First-principles data

| Crystal | Symmetry | Case | Theory | Remark | Result |
|---|---|---|---|---|---|
| zinc-blende GaAs | F-43m | Te on As's site next to a vacancy of Ga, charge -1, spin 1/2, about Cs symmetry, nucleus: Ga with 4 As at 2.45 to 2.47 Å, 2.45 Å from the atom with the most spin | PBEsol on HSE06 geometries | sensitive to the k-mesh | local spin population from Voronoi analysis 0.011 electrons |
| monoclinic HfO2 | P21/c | In on Hf's site next to Nb on Hf's site, charge -1, spin 1/2, about C1 symmetry, nucleus: Hf with 7 O at 2.05 to 2.25 Å, 3.3 Å from the atom with the most spin | DD-PBE0 on HSE06 geometries | - | local spin population from Voronoi analysis 0.000 electrons |
| 4H-SiC | - | pair made of O substituting for C and Ti substituting for Si, 4H polytype, charge -1, spin 1/2, on the hexagonal site of C and the quasi-cubic site of Si, about Cs symmetry, nucleus: Si with 4 C at 1.84 to 1.89 Å, 3.32 Å from the atom with the most spin, mean of 2 alike | HSE06 | - | local spin population from Voronoi analysis 0.007 electrons; integrated s spin density inside the atomic PAW sphere 0.002 electrons; N_p↑ − N_p↓ in the atom's PAW sphere 0.003 electrons |
| alpha-Al2O3 | R-3c | Mn substituting for Al, charge -1, spin 5/2, about C3 symmetry, nucleus: Mn with 6 O at 1.99 to 2.21 Å, part of the defect and with the most spin | DD-PBE0 on HSE06 geometries | - | local spin population from Voronoi analysis 4.596 electrons |
| A-La2O3 | - | Si substituting for La, charge 0, spin 1/2, about Cs symmetry, nucleus: La with 7 O at 2.35 to 2.74 Å, 8.64 Å from the atom with the most spin | HSE06 | this charge is never the stable one; probably depends on the cell's size | local spin population from Voronoi analysis 0.003 electrons; d-orbital spin population in the atom's PAW sphere 0.001 electrons; f-projected spin magnetization within the atom's PAW sphere 0.001 electrons |
| hafnium zirconium oxide (HfZrO4) | Pc | pair made of Sc substituting for Hf and a vacant O site, polar orthorhombic phase, Hf and Zr in alternate (001) planes, charge 0, spin 1/2, on the O site with 2 Hf and 1 Zr at a mean 2.11 Å, about C1 symmetry, nucleus: O with 2 Hf at 2.09 to 2.34 Å and 2 Zr at 2.18 to 2.22 Å, 2.22 Å from the atom with the most spin | r2SCAN on HSE06 geometries | - | local spin population from Voronoi analysis 0.065 electrons |
| C | Fd-3m | Ti at a substitutional site, charge +1, spin 1/2, about C1 symmetry, nucleus: C with 4 C at 1.52 to 1.55 Å, 3.91 Å from the atom with the most spin | r2SCAN on HSE06 geometries | - | local spin population from Voronoi analysis 0.014 electrons |
| tetragonal SrTiO3 | I4/mcm | Cr on Ti's site, charge -1, spin 3/2, about C1 symmetry, nucleus: Ti with 6 O at 1.86 to 2.05 Å, 3.84 Å from the atom with the most spin, mean of 3 alike | HSE06 | some of the distortion may be the host's own; its structure isn't quite that of the measured centre | local spin population from Voronoi analysis 0.010 electrons; N_p↑ − N_p↓ in the atom's PAW sphere -0.001 electrons; d-orbital spin population in the atom's PAW sphere 0.010 electrons |
| rutile SnO2 | P42/mnm | Ta on Sn's site next to a vacancy of Sn, charge -2, spin 1/2, about C1 symmetry, nucleus: Ta with 6 O at 1.82 to 2.15 Å, part of the defect, 5.03 Å from the atom with the most spin | HSE06 | - | local spin population from Voronoi analysis 0.000 electrons |
| beta-Si3N4 | - | pair made of Mg substituting for Si and Ti substituting for Si, charge -1, spin 1/2, about C1 symmetry, nucleus: Si with 4 N at 1.72 to 1.74 Å, 1.74 Å from the atom with the most spin, the higher in isotropic coupling's size of 2 such | PBEsol on HSE06 geometries | - | local spin population from Voronoi analysis 0.003 electrons |
| Si | - | pair made of Ge at a substitutional site and S at a substitutional site, charge +1, spin 1/2, about C3v symmetry, nucleus: Ge with 3 Si at 2.36 Å, part of the defect and with the most spin | PBEsol on HSE06 geometries | - | local spin population from Voronoi analysis 0.226 electrons |
| zinc-blende SiGe | F-43m | Zn on Si's site, an ordered alloy, charge 0, spin 1, about C3v symmetry, nucleus: Zn with 4 Ge at 2.37 to 2.46 Å, part of the defect, 2.46 Å from the atom with the most spin | HSE06 | probably depends on the cell's size | local spin population from Voronoi analysis 0.166 electrons; integrated s spin density inside the atomic PAW sphere -0.003 electrons; N_p↑ − N_p↓ in the atom's PAW sphere 0.077 electrons; d-orbital spin population in the atom's PAW sphere 0.013 electrons |
| rutile (TiO2) | - | Pd substituting for Ti, charge -1, spin 1/2, about D2h symmetry, nucleus: Ti with 6 O at 1.88 to 2.01 Å, 2.91 Å from the atom with the most spin, mean of 2 alike | DD-PBE0 on HSE06 geometries | - | local spin population from Voronoi analysis 0.020 electrons |
| Si2N2O | Cmc21 | vanadium (V, which isn't a vacancy) on Si's site, charge -2, spin 3/2, about C1 symmetry, nucleus: Si with 1 O at 1.64 Å and 3 N at 1.65 to 1.75 Å, 3.1 Å from the atom with the most spin | PBEsol on HSE06 geometries | - | local spin population from Voronoi analysis 0.013 electrons |
| zircon-type HfSiO4 | - | pair made of P substituting for Si and Ti substituting for Hf, charge -1, spin 1, about Cs symmetry, nucleus: Si with 4 O at 1.60 to 1.63 Å, 3.51 Å from the atom with the most spin | DD-PBE0 on HSE06 geometries | - | local spin population from Voronoi analysis 0.004 electrons |
| indium phosphide (InP) | - | Ge substituting for P, charge 0, spin 1/2, about C1 symmetry, nucleus: P with 4 In at 2.55 to 2.57 Å, 4.25 Å from the atom with the most spin | r2SCAN on HSE06 geometries | sensitive to the k-mesh | local spin population from Voronoi analysis 0.043 electrons |
| β-Ga2O3 | - | pair made of Mg substituting for Ga and Si substituting for Ga, charge +1, spin 1/2, on the Ga site with 4 O at a mean 1.84 Å and the Ga site with 6 O at a mean 2.00 Å, about C1 symmetry, nucleus: Mg with 6 O at 2.00 to 2.14 Å, part of the defect, 2.14 Å from the atom with the most spin | r2SCAN on HSE06 geometries | - | local spin population from Voronoi analysis -0.004 electrons |
| C-type Y2O3 | - | pair made of N substituting for O and Si substituting for Y, charge -1, spin 1/2, on the Y site with 6 O at a mean 2.28 Å, about C1 symmetry, nucleus: Y with 6 O at 2.19 to 2.62 Å, with the most spin | PBEsol on HSE06 geometries | this charge is never the stable one | local spin population from Voronoi analysis 0.211 electrons |
| monoclinic ZrO2 | - | pair made of Sc substituting for Zr and Sc substituting for Zr, charge -1, spin 1/2, about C1 symmetry, nucleus: Sc with 7 O at 2.06 to 2.27 Å, part of the defect, 2.15 Å from the atom with the most spin | PBEsol on HSE06 geometries | this charge is never the stable one | local spin population from Voronoi analysis -0.011 electrons |
| low quartz (SiO2) | - | pair made of Sn substituting for Si and Zr substituting for Si, charge +1, spin 1/2, about C1 symmetry, nucleus: Si with 4 O at 1.61 to 1.62 Å, 4.73 Å from the atom with the most spin | PBEsol on HSE06 geometries | - | local spin population from Voronoi analysis 0.000 electrons |